Computed values

Calculations on CdLiRbSe$_{2}$ (I-4m2, no. 119) with DFT-HSE06 yield a computed band gap of 2.46 eV. Calculations on the (0001) face of SnSb$_{3}$ (R-3m, no. 166) (11.0 Å thick) with r²SCAN+SOC yield a computed band gap of 0.00 eV. With DFT-HSE06, we obtain for a slab cut parallel to the (110) plane of Al$_{2}$NiRh (thickness of about 12 Å, with substitution of the outermost Al by Ti) a computed band gap of 0.00 eV. Calculations on In$_{2}$AgSbSe$_{2}$ (I-4m2, no. 119) with DFT-HSE06 yield a computed band gap of 0.22 eV.